Formula & Symmetry & System & Method & Remark & Dissolution energy of Sc with elemental bulk Sc and V as reference states [eV] \\
\hline
VN (vanadium nitride) & P-6m2 & substitutional Sc impurity at the vanadium site (Sc_{V}) & RPBE on r²SCAN geometries & not checked against measurements & 1.07 \\